Calculated properties

According to harmonic transition-state theory on RPBE//rev-vdW-DF2, the reaction HiPr-amd* → iPr-amd* + H* on Al/Co-terminated CoAl(110) (HiPr-amd: N,N'-diisopropylacetamidine, iPr-amd: N,N'-diisopropylacetamidinate) (remark: the program warned about an electronic state; the reactant is unbound in this method, so this means little) has a log10 of the forward rate constant in s⁻¹ at 200 °C of 6.6, a log10 of the forward rate constant in s⁻¹ at 300 °C of 7.8 and a log10 of the forward rate constant in s⁻¹ at 400 °C of 8.6. According to rev-vdW-DF2, the reaction Al(C2H5)Cl* → AlCl* + C2H5* on Al/Rh-terminated RhAl(110) (remark: this method puts whole depositions too far uphill) has a ΔrE for separately adsorbed species of 0.09 eV.